1. Zn4HgSeS3Te in Pm: Stillinger-Weber (force field) cell volume per atom 23.1 Å^3/atom
2. CuAgSr2As2 in Amm2: PET-OMat-S (machine-learned potential) cell volume per atom 24.3 Å^3/atom
3. BiSr4Te2Br in I4/mmm: HSE cell volume per atom 37.5 Å^3/atom
4. TiBa6O8 in Fm-3m: rigid-ion Morse (force field) cell volume per atom 20.5 Å^3/atom